Calculated properties

r²SCAN predicts that Pt3Hf on amorphous Al2O3 (remark: a learned potential made the glass) has a work function of the separated electrode of 4.561 eV and an unrelaxed W_sep of 1.699 J m-2. r2SCAN+rVV10 gives P-4m2 HgCdTe2(100) [zincblende (110)] on P-4m2 Si3Ge(112) [diamond structure (110)] an ideal work of separation of 1.32 J m-2, a shortest interfacial contact distance of 2.42 Å and an interface dipole (ID) of -0.42 eV. r2SCAN with HSE06 band edges predicts that Yb on AlN(0001) (remark: this method failed its lab check) has an n-type SBH of 2.37 eV and a p-type SBH of 3.24 eV. a dielectric-dependent hybrid with spin–orbit coupling gives a β-AlIn0.25Ga0.75O3/β-AlIn0.5Ga0.5O3 heterostructure, (001) orientation, at the in-plane lattice constant of β-AlIn0.25Ga0.75O3 (remark: this method failed a lab check: barrier for holes) a valence band offset (β-AlIn0.25Ga0.75O3 relative to β-AlIn0.5Ga0.5O3) of -0.227 eV. r2SCAN+rVV10 gives cubic YMg(100) grown on hexagonal SrAgP(10-10) a shortest interfacial contact distance of 2.68 Å and an interface dipole (ID) of -0.56 eV. r2SCAN+rVV10 gives layered boron nitride-type BN(0001) covered by Sn(100) an equilibrium interface separation deq of 3.73 Å. r2SCAN+rVV10 with HSE06 band edges gives the rhombohedral PtTe(0001)/rhombohedral YOF(0001) interface (remark: this method failed a lab check: a barrier's change between two metals on one substrate) an n-type SBH of 3.96 eV and a p-type SBH of 2.70 eV. r2SCAN+rVV10 predicts that α-Ti3SiC2(0001) grown on tetragonal SrHCl(001) has a shortest interfacial contact distance of 2.55 Å and an interface dipole (ID) of 2.13 eV. r2SCAN+rVV10 predicts that KBr(110) covered by Pt(111) (remark: this method failed a lab check: a work of adhesion's change between two substrates) has an ideal work of separation of 0.60 J m-2, a metal–substrate work of adhesion Wa (not exceeding 2σ_metal) of 0.60 J m-2 and an angle of contact of 136 degrees. r²SCAN gives YCu2 on GaSb(110) an interfacial energy σ of -0.56 J m-2. r2SCAN+rVV10 with HSE06 band edges gives P4/nmm AgLaOS(102) on F-43m InP(110) a valence band offset (AgLaOS relative to InP) of -0.61 eV and a conduction band offset (AgLaOS relative to InP) of 0.40 eV. r2SCAN+rVV10 gives cubic HfRu(110) grown on monoclinic Nb6C5(110) an ideal work of separation of 3.68 J m-2, a shortest interfacial contact distance of 2.09 Å and a junction contact potential of 1.07 eV. r2SCAN+rVV10 predicts that baddeleyite-type HfO2(111) covered by Os(0001) has an equilibrium interface separation deq of 1.77 Å. r2SCAN+rVV10 predicts that fluorite-type PtIn2(110) grown on half-Heusler YPtSb(110) (remark: this method failed a lab check: work of separation) has an ideal work of separation of 2.30 J m-2. r2SCAN+rVV10 gives P63/mmc Ti2AlN(0001) on R-3c NdAlO3(10-11) a shortest interfacial contact distance of 2.04 Å and an interface dipole (ID) of 1.63 eV. HSE06 with spin–orbit coupling predicts that an Al0.0625Ga0.9375P/AlAs0.0625P0.9375 heterostructure, (001) orientation, at the in-plane lattice constant of Al0.625Ga0.375P has a conduction band offset (AlAs0.0625P0.9375 relative to Al0.0625Ga0.9375P) of -0.537 eV, a valence band offset (Al0.0625Ga0.9375P relative to AlAs0.0625P0.9375) of 0.513 eV, a calculated Eg(Al0.0625Ga0.9375P) of 2.191 eV and a calculated Eg(AlAs0.0625P0.9375) of 2.167 eV. r2SCAN+rVV10 with HSE06 band edges predicts that the trigonal ZrSe2(0001)/trigonal ZrS2(0001) heterojunction has a valence band offset (ZrSe2 relative to ZrS2) of 1.08 eV and a conduction band offset (ZrSe2 relative to ZrS2) of 0.26 eV. r2SCAN+rVV10 predicts that hexagonal close-packed Lu(0001) grown on monoclinic ZrO2(110) has a shortest interfacial contact distance of 2.10 Å and an interface dipole (ID) of 1.27 eV. r2SCAN+rVV10 gives R-3m B6P(01-12) on Pmc21 AlGaN2(010) [wurtzite (10-10)] an ideal work of separation of 2.77 J m-2, a shortest interfacial contact distance of 1.55 Å and an interface dipole (ID) of 0.71 eV. r²SCAN gives Cr3Si on Si(001), with segregated Sb an interfacial energy σ of 1.87 J m-2. r2SCAN+rVV10 gives hexagonal Al5C3N(0001) grown on orthorhombic BaZnF4(010) an ideal work of separation of 0.60 J m-2, a shortest interfacial contact distance of 1.97 Å and an interface dipole (ID) of 1.12 eV. r²SCAN gives Au3Ni on top of a-Al2O3 (remark: a learned potential made the glass) a work function of the separated electrode of 5.046 eV and an unrelaxed W_sep of 0.747 J m-2. r²SCAN predicts that Ir in Ti at 550 K has a free energy of solute segregation to grain boundaries of -0.538 eV, a segregation energy at the most favorable site of -0.675 eV and a ΔV per solute atom of -5.098 Å3. r2SCAN+rVV10 gives L12 Ni3Si(111) grown on bct In(101) an ideal work of separation of 2.30 J m-2, a shortest interfacial contact distance of 2.47 Å and a junction contact potential of 1.12 eV.